Calculated properties

O at the Σ11 (113)[1-10] symmetric tilt grain boundary in fcc Ir, one solute atom per 0.86 nm²; r2SCAN (remark: only its sign was checked against measurements); effect of solute on work of separation, per solute atom, Rice-Wang (positive = cohesion-enhancing, negative = embrittling), without solute rearrangement to other surface sites: -2.33 eV; Δ(2γ_int), solute left at its as-cleaved site: -0.44 J/m^2
porous organosilicate glass (SiCOH) with two methyl groups to three Si (modelled as Si27C18O45H54), reaction Si-CH3 + H2 → Si-H + CH4 of one molecule with one Si-CH3 bond, at one 1.84 Å bond picked as typical, with the attacked Si bonded to 3 O and 1 C, and the leaving C to 3 H and 1 Si at angles of 111°, 111° and 111° to the bond; rev-vdW-DF2 on r2SCAN+rVV10 geometries (remark: barely checked against measurements; the glass is a bond-switching model; other bonds change too; probably about 0.2 eV too low, to judge by coupled cluster on molecules); transition state energy ETS (referenced to the free gas and pristine glass): 3.00 eV; activation energy relative to the molecule's lowest-energy state next to the bond: 3.08 eV
the reactant complex of the gas-phase reaction Si(CH3)3(N(CH3)2) + B(OH)(OSiH3)2 → Si(CH3)3(OB(OSiH3)2) + HN(CH3)2, singlet; second reactant: a molecular model of boron's hydroxyl; surface modeled: silica; ωB97M-V//ωB97X-D3(BJ) (remark: not checked against measurements); ΔH_298 with respect to the isolated reactants: -41.3 kJ mol⁻¹
Ni(CH2CHCH2)(CH2CHCH)* dissociation into Ni(CH2CHCH2)* and CH2CHCH* on the Al/Ni-terminated NiAl(110) surface; harmonic transition-state theory on RPBE//rev-vdW-DF2 (remark: the saddle has no imaginary mode on a rigid slab); log10 of the forward rate constant in s⁻¹ at 200 °C: 6.0; log10 of the forward rate constant in s⁻¹ at 300 °C: 7.2; log10 of the forward rate constant in s⁻¹ at 400 °C: 8.1; common logarithm of the rate constant of the back reaction in s⁻¹ per site, at 300 °C and unit coverages: 8.3
the reaction SiH2N(CH3)2* → SiHN(CH3)2* + H* on Si-terminated ZrSi2(021) (axes c < a < b); r2SCAN+rVV10//rev-vdW-DF2 (remark: the same calculation in rev-vdW-DF2 missed its lab check); activation barrier relative to the adsorbed reactant: 0.47 eV
NaPd3Si2 (No. 44), r²SCAN meta-GGA geometry, axes labelled b, a, c from longest to shortest; r2SCAN+SOC; ρλ along the a axis at constant λ: 33.2 ×10⁻¹⁶ Ω m²; product of bulk resistivity and electron mean free path for current along b, with constant mean free path: 25.7 ×10⁻¹⁶ Ω m²; c-axis ρ₀λ figure of merit in the constant-mean-free-path approximation: 28.6 ×10⁻¹⁶ Ω m²; ρ0λ from the directionally averaged conductivity in the constant-mean-free-path approximation: 28.8 ×10⁻¹⁶ Ω m²
Cr_Mo defect in a free-standing 2H-MoS2 monolayer; r2SCAN+rVV10 (remark: a lower bound, as the guest's own compounds aren't counted; not checked against measurements); neutral defect formation energy (Mo-rich, Cr from bcc Cr): 1.13 eV; neutral defect formation energy (S-rich, Cr from bcc Cr): -1.64 eV
3-atom Au cluster on bare NiSi(010), in the setting Pnma, whose b is the shortest axis, most stable structure found, including reactions with the surface; RPBE (remark: the same calculation in r2SCAN+rVV10 missed its lab check; may include a change of the surface itself; it reacts with the surface, and a lower structure may well be missing; the thin slab distorts; the surface is metastable, as it has a lower form); energy released per atom when isolated adatoms aggregate into the cluster (positive if exothermic): -0.08 eV; E/atom above the bulk metal: -0.47 eV; energy released per atom on forming the adsorbed cluster from free gas-phase atoms (positive if exothermic): 2.92 eV
InGaZnO4 (No. 10), (H(i) + O(i)) complex, Ga and Zn ordered in rows, charge -1, atom: O with 2 Ga at 1.80 to 1.99 Å and 2 Zn at 2.13 to 2.20 Å, 2.3 Å from the defect; r2SCAN; QTAIM atomic charge of O in the ground state: -1.31 e; O Bader charge variation ΔQ with respect to the perfect lattice: -0.01 e
native oxide of Co metal (wurtzite CoO(0001) model, 5.7 bridging OH groups per nm²), reaction [C6H5N]H* + MoCl5 → [C6H5N]MoCl4* + HCl at a full inhibitor layer of aniline (bound by aniline + OH* → C6H6N* + H2O; 3.6 per nm²), supercell area of 1.40 nm²; optB88-vdW//r2SCAN+rVV10 (remark: not checked against measurements; from a constrained structure, not a true saddle; its electronic state is in doubt; this method nearly closes the oxide's gap); ΔETS (vs. separated reactants): -1.12 eV
dissociation of adsorbed WOCl4 into WOCl3* and Cl* on Si-terminated t-WSi2(112) (tetragonal); r2SCAN+rVV10//rev-vdW-DF2 (remark: this method puts whole depositions too far uphill; the surface itself rearranges); reaction energy with each species adsorbed separately: -1.39 eV
gaseous ReF3, name: rhenium trifluoride; ωB97M-V without VV10//ωB97X-D3(BJ) (remark: not checked against measurements); static isotropic electronic polarizability α_iso: 6.10 Å3
AlCl3 adsorption on Si(100)-2×1 with a single H on each atom of every dimer, molecular adsorption, coverage 0.85 nm⁻²; rev-vdW-DF2//r2SCAN+rVV10 (remark: not checked against measurements); Ead referenced to 0.5 Al2Cl6: -0.06 eV
entrance complex for the CrO2Cl + HCl abstraction channel of the gas-phase H + CrO2Cl2 reaction, spin-1/2 state; PBE0-D3(BJ)//ωB97X-D3(BJ) (remark: not checked against measurements); ΔH_298 with respect to the isolated reactants: -0.7 kJ mol⁻¹
α-cristobalite SiO2(101) at a surface fluorine density of 4.9 nm⁻², ligand transfer F* + SiCl4 → Cl* + SiFCl3, which hands Cl to a top Si atom (originally bonded to 3 O and 1 F), cell area 1.63 nm²; r2SCAN+rVV10; length of the newly formed Cl-Si bond in the product: 2.01 Å
Co at the Σ27 (115)[1-10] symmetric tilt grain boundary in fcc Cu, substituting for Cu, 1.0 solute atoms per nm²; PBEsol (remark: may depend on the cell's size; the solute's site lies off the boundary plane); local magnetic moment on the Co solute: 1.36 μB